Calculated properties

Li2HgBr4 (space group I-4, tetragonal) by DFT (LDA) -> formation energy from the elements -1.33 eV/atom
BaAuZn2Ga (space group I4mm, tetragonal), point defect Ga_i^{0}, 25-atom supercell by r2SCAN+D4 -> D(E) averaged from about 0.4 eV below to about 0.4 eV above EF 0.390 states/eV per atom